crystal  case  theory  remark  net spin on the atom (in its Voronoi cell) [electrons]
diamond cubic Si  B_Si-Al_Si associate, charge -1, spin 1/2, about C3v symmetry, nucleus: Si with 4 Si at 2.36 to 2.37 Å, 6.11 Å from the atom with the most spin, mean of 3 alike  PBEsol on HSE06 geometries  probably depends on the cell's size  0.015